Simulation summary

Al2NiNb in I-4m2, +2% uniaxial strain along [100] / WC / electronic DOS in a window of about ±0.2 eV centered on the Fermi energy: 0.863 states/eV per atom / mean Fermi speed: 2.871 10⁵ m/s